Calculated properties

Compound & Space group & Case & Functional & Remark & Result \\
\hline
Ta(CH$_{3}$)$_{3}$Cl$_{2}$(a) → Ta(CH$_{3}$)$_{3}$Cl(a) + Cl(a) on Al-terminated Al$_{3}$Ta(110) predosed to a coverage of 17.2 H atoms/nm² & - & lateral cell area: 1.4 nm² & harmonic transition-state theory on optB88-vdW//rev-vdW-DF2 & the same calculation in rev-vdW-DF2 missed its lab check on clean surfaces' barriers; the surface itself rearranges; the layer rearranges into a higher form than its reference, and a lower one may exist; the barrier may be too high, as the path starts above the reactants' lowest state; the search may have missed a lower arrangement of the layer; may include a further rebuilding of the surface; may be too fast, as any rise to the separated fragments isn't counted & log10 k$_{fwd}$ (s⁻¹) at 200 °C 4.6; log10 k$_{fwd}$ (s⁻¹) at 300 °C 6.1; log10 k$_{fwd}$ (s⁻¹) at 400 °C 7.1 \\
palladium silicide & P-62m, #189 & Fe$_{2}$P prototype, fully relaxed shear in the (01-10)[0001] slip system & r2SCAN & past the first instability in r2SCAN & volume strain ε$_{V}$ under 10.5% applied shear strain 0.8 %; volume strain ε$_{V}$ under 14% applied shear strain 1.5 %; volume strain ε$_{V}$ under 15.8% applied shear strain 1.9 %; volume strain ε$_{V}$ under 16.7% applied shear strain 2.1 %; volume strain ε$_{V}$ under 17.5% applied shear strain 2.3 %; volume strain ε$_{V}$ under 17.9% applied shear strain 2.9 % \\
bare anatase TiO2(101) & - & F atom (bonded to B, and to Ti of the surface) of intact adsorbed BF3, coverage 0.86 per nm² & r²SCAN ΔSCF on r²SCAN+rVV10 geometries & its lab check passed, but had no case like this & binding energy E$_{b}$ of the fluorine 1s level with respect to the vacuum level of the surface without adsorbates (calibrated to one measured line) 690.99 eV \\
aqueous cleavage of the Si-C bond of SiF3-C≡CH (a cluster model of a low-k film, as made or after a plasma) by water & - & extra explicit H2O: 3, medium: pure water, mechanism: associative & ωB97M-V/C-PCM//B3LYP-D4 & this method missed its lab check & Gibbs free energy of activation ΔG‡ at 25 °C for the greatest climb from the reactants or any previously reached minimum 88.1 kJ/mol; log10 of the per-bond transition state theory rate in s⁻¹ at 25 °C in pure H2O -2.6 \\
bare, unpassivated (100) TiN & - & surface Ti atom (bonded to 5 N, and to Si of the adsorbate; level with the adsorbate-free surface's top heavy atom) beside reacted SiMe2Cl2 (split into C2H6ClSi (on Ti) and Cl (on Ti)), coverage 0.86 × 10¹⁴ cm⁻² & r²SCAN ΔSCF on r²SCAN+rVV10 geometries & its lab check passed, but had no case like this; other products may be lower & Ti 2p3/2 core-level shift with respect to the substrate line 0.06 eV; Ti 2p3/2 core-level shift excluding final-state screening, relative to the same line of the substrate -0.02 eV; Ti 2p3/2 final-state shift vs. the substrate line 0.08 eV \\
silicon & - & $\mathrm{C_{Si}}$–$\mathrm{Bi_{Si}}$, charge 0, spin 1/2, about C3v symmetry, nucleus: Si with 4 Si at 2.35 to 2.36 Å, 9.35 Å from the atom with the most spin, mean of 3 alike & DD-PBE0 on HSE06 geometries & - & local spin population from Voronoi analysis 0.004 electrons \\
the aqueous cleavage of the Si-C bond of SiF3-CH2OH (a cluster model of a low-k film, as made or after a plasma) by HF & - & 3 further explicit waters, etchant at 1 mol/L, associative path & LC-ωPBE-D3(BJ)/SMD//B3LYP-D4 & this method missed its lab check & Gibbs free energy of activation ΔG‡ at 25 °C for the greatest climb from the reactants or any previously reached minimum 125.8 kJ/mol; log₁₀(k$_{TST}$/s⁻¹) per bond (25 °C, [etchant] = 1 M) -9.2 \\
RhCl(CO)$_{2}$(ad) → Rh(CO)$_{2}$(ad) + Cl(ad) on Al/Rh-terminated RhAl(110) precovered with 15.8 × 10¹⁴ Rh atoms/cm² & - & lateral cell area: 1.01 nm² & r²SCAN+rVV10//rev-vdW-DF2 & the same calculation in rev-vdW-DF2 missed its lab check on clean surfaces' barriers; the clean surface's value is doubtful & transition-state energy relative to that on the clean surface, both referenced to the gas phase -0.90 eV \\
Pt(001)/P4mm-BaTiO$_{3}$(001)/Pt(001) junction in short circuit & - & 17 cation planes thick, ending in TiO2, fcc Pt strained to fit the film, abrupt single-domain model, with Hf in place of all the outermost cations at its top interface, polarized toward the top interface, reached by spontaneous reversal from the opposite polarity, planes counted from the interface that the polarization points away from & r²SCAN+rVV10 & not checked against measurements & mean net Bader charge on the cations of cation layer 7 2.29 e; mean net Bader charge on the cations of cation layer 8 1.56 e; mean net Bader charge on the cations of cation layer 9 2.28 e; mean net Bader charge on the cations of cation layer 10 1.56 e; mean net Bader charge on the cations of cation layer 11 2.29 e; mean net Bader charge on the cations of cation layer 12 1.56 e \\
gaseous Mg(vinyl)2 & - & name: divinylmagnesium & binary-encounter-Bethe (BEB) theory on G0W0 levels//ωB97X-D3(BJ) & not checked against measurements & total ionisation cross section σ$_{ion}$ for 70 eV electrons 14.0 Å²; total ionisation cross section σ$_{ion}$ for 100 eV electrons 13.2 Å²; total ionisation cross section σ$_{ion}$ for 200 eV electrons 10.1 Å²; total ionisation cross section σ$_{ion}$ for 500 eV electrons 5.74 Å²; total ionisation cross section σ$_{ion}$ for 1000 eV electrons 3.43 Å² \\
O vacancy decorated with NH near the interface of amorphous La$_{2}$O$_{3}$ on amorphous SiO$_{2}$ & - & z = 0.5 Å into amorphous La$_{2}$O$_{3}$, with z = 0 at interface 1 & HSE06 & one site in one model & total spin magnetic moment (q = +1) 1 Bohr magnetons; Hirshfeld spin moment of the O atom carrying the most spin, charge state +1 0.47 Bohr magnetons \\
isolated slab of 5 cation layers cleaved from bulk Fm-3m fluorite CeO$_{2}$ parallel to (111) & - & surface peroxide formed by adding 2 O to each face of the 51 Å² cell & r²SCAN+rVV10 & not checked against measurements & avg. cation Bader charge, cation layer no. 1 from surface, avg. of both faces 2.37 e; avg. cation Bader charge, cation layer no. 2 from surface, avg. of both faces 2.39 e; avg. cation Bader charge, cation layer no. 3 from surface, avg. of both faces 2.39 e \\
oxygen vacancy (V_O) close to the interface of ZnO(11-20) with amorphous Al$_{2}$O$_{3}$ & - & a-Al$_{2}$O$_{3}$ side, 3.1 Å from interface 1, site with 4 Al nearest neighbors & HSE06 & one site in one model & total spin magnetic moment (q = +2) 0.00 Bohr magnetons; shortest Al-Al distance across the vacancy in charge state +2 2.85 Å \\
β-Si$_{3}$N$_{4}$(0001) with NH$_{2}$ at 6.0 × 10¹⁴ cm⁻² and NH at 6.0 × 10¹⁴ cm⁻² & - & reaction N-Ta(NMe2)4* + NH3 + NH3 → N-Ta(NH2)(NMe2)3* + HNMe2 + NH3 (co-reactant's ligand exchange; following N-H* + Ta(NMe2)5 → N-Ta(NMe2)4* + HNMe2; the grafted Ta is bonded to one NH of the surface), lateral cell size 1.50 nm² & RPBE//r²SCAN+rVV10 & r2SCAN+rVV10 missed its lab check on barriers & ΔE‡ relative to the adsorbed reactants 1.56 eV; energy of the transition state with respect to the infinitely separated reactants 1.62 eV; backward barrier, taken as the largest minimum-to-saddle rise 1.99 eV; effective activation barrier E$_{eff}$ (maximum height of any state above any preceding state, desorption included) 1.62 eV \\
initially bare amorphous InGaZnO$_{4}$, with O replaced by 2 F at 0.9 per nm² & - & recoil ejection of GaF from the surface, kick along the outward normal to the group GaF as a whole with ligands that it shared with its neighbours, which has 3 Ga-O, 1 Ga-F and 1 F-In bonds to the surface and whose Ga lies 1.48 Å below the highest atom, 1.16 nm² cell at 0 K & r²SCAN+rVV10 on r²SCAN geometries & not checked against measurements; a learned potential made the glass & rigid separation energy of neutral GaF from the surface (no atoms relaxed) 9.33 eV \\
reaction Al(Me-amd)Cl* → Al(Me-amd)* + Cl* on Al/Cu-terminated η2-CuAl(001) (axes b < c < a) & - & Me-amd: N,N'-dimethylacetamidinate & RPBE//rev-vdW-DF2 & this method puts whole depositions too far uphill & ΔE of reaction with adsorbates at infinite separation 0.86 eV \\